Task: estimate the LAK on r2SCAN+rVV10 geometries result for 2H-MoTe2 (P63/mmc) with Re on 2% of the Mo sites (2.6×10²⁰ cm⁻³) (bulk layered crystal, periodic array of neutral dopants, at the undoped r2SCAN+rVV10 lattice, site symmetry mm2, no spin-orbit coupling) (remark: not checked against measurements; another form is close in energy, and other methods may prefer it).
Answer: energy of the conduction valley at K relative to the band edge (undoped host) 0.171 eV, change on doping in the energy of the conduction valley at K relative to the band edge -0.016 eV, depth of the valence valley at K below the valence band edge (undoped host) 0.025 eV and change on doping in the depth of the valence valley at K below the valence band edge -0.005 eV